r2SCAN+rVV10//rev-vdW-DF2 gives BNB* on Ru(10-15) (remark: the same calculation in rev-vdW-DF2 missed its lab check) an energy of formation from BH3(g), NH3(g) and H2(g) of -4.14 eV.
rev-vdW-DF2 predicts that adsorbed NH2NH on Mo(110) with preadsorbed (CH3)3CN at 2.9 per nm² (1.75 nm² cell) (remark: this method missed its lab check on clean surfaces) has a formation energy referenced to gas-phase NH3 and H2 of 0.00 eV.
DD-PBE0 predicts that oxygen interstitial in low-density a-InGaZnO4 with a density of 4.75 g cm⁻³ (mean over sites, Fermi level at the conduction band minimum, against ½O2) (remark: a learned potential made the glass; not checked against measurements, and a related check on crystals missed) has a formation energy of the defect in the 0 charge state of 0.85 eV and a formation energy of the defect in the -2 charge state of -2.56 eV.